Computed values

We ran r2SCAN on Sr$_{2}$Rh$_{3}$Ir in R$\bar{3}$m, #166 and found that its magnetization M is 0.1 μB per atom. We ran r²SCAN+rVV10 on K2AgAuCl6 in C2/m and found that its effective mass of holes at 14° to the ab-plane normal is 0.46 m_0, its hole effective mass along b is 0.64 m_0 and its m$_{h}$ at 14° to [100] is 2.0 m_0. We ran r²SCAN+rVV10 on C$_{8}$H$_{18}$N$_{2}$NiS$_{2}$ in Pc, #7 and found that its N 2p orbital occupancy per atom is 3.2, its occupied N 2p band center relative to the valence band maximum is -6.46 eV, its H 1s orbital occupancy per atom is 0.7, its occupied H 1s band center relative to the valence band maximum is -6.58 eV, its Ni 3d orbital occupancy per atom is 8.7 and its occupied Ni 3d band center relative to the valence band maximum is -1.17 eV. We ran r²SCAN+rVV10 shifted to the HSE06 gap on BaUI$_{6}$ in Cc, #9 and found that its n$_{∞}$ is 1.99, its electronic dielectric constant is 3.95, its 589 nm refractive index is 2.07, its double refraction at long wavelengths is 0.029, its refractive-index anisotropy at 589 nm is 0.034 and its photon energy at which the direct absorption coefficient reaches 1 μm⁻¹ is 2.55 eV. When LuCl$_{3}$ (lutetium chloride) in C2/m, #12 is calculated with r²SCAN+rVV10 shifted to the HSE06 gap, the n$_{∞}$ is 1.76, the electronic dielectric constant is 3.09, the 589 nm refractive index is 1.79, the double refraction at long wavelengths is 0.027, the refractive-index anisotropy at 589 nm is 0.030 and the V-number is 42. We ran r²SCAN+rVV10 on Ba$_{3}$PbBr$_{4}$F$_{4}$ in P4mm, #99 and found that its conduction-band density-of-states effective mass is 0.80 m_0, its effective density of states for electrons at T = 300 K is 1.8e+19 per cm³, its splitting between the lowest and second-lowest conduction bands is 0.99 eV, its effective hole mass is 4.8 m_0, its density-of-states mass m$_{d}$* for holes is 9.1 m_0 and its effective density of states in the valence band at 300 K is 6.9e+20 per cm³. When GdHIF in R$\bar{3}$m, #166 is calculated with r²SCAN+rVV10, the average atomic basin volume of gadolinium from Bader analysis is 15.2 Å³, the average atomic basin volume of hydrogen from Bader analysis is 8.4 Å³, the average atomic basin volume of iodine from Bader analysis is 40.4 Å³ and the average atomic basin volume of fluorine from Bader analysis is 11.6 Å³. When Cr$_{5}$Pt$_{3}$ in Cmmm, #65 is calculated with r2SCAN, the absolute local spin moment on Cr including SOC is 3.09 μB and the net μ$_{spin}$ (SOC) is 3.43 μB per formula unit. We ran r2SCAN on Pt$_{4}$Cu in I4/m, #87 and found that its cell volume per atom is 15 Å3/atom. When LaAcO$_{2}$(O$_{2}$) in Cm, #8 is calculated with r2SCAN, the linear pressure coefficient of E$_{g}$ is 21.0 meV/GPa, the calculated band-gap deformation potential dE_g/d ln V is -2.51 eV, the calculated dE_g^dir/d ln V is -2.62 eV and the bulk modulus (K) is 119 GPa. When Sc$_{5}$ZrCo$_{4}$ in P4/mmm, #123 is calculated with r2SCAN, the orbital-resolved DOS at E$_{F}$ for Sc 3d (eV⁻¹ per Sc atom) is 0.35, the orbital-resolved DOS at E$_{F}$ for Zr 4d (eV⁻¹ per Zr atom) is 1.10 and the orbital-resolved DOS at E$_{F}$ for Co 3d (eV⁻¹ per Co atom) is 0.16. When cubic GdCu$_{5}$ is calculated with r2SCAN, the average atomic basin volume of gadolinium from Bader analysis is 15.9 Å³ and the average atomic basin volume of copper from Bader analysis is 14.0 Å³.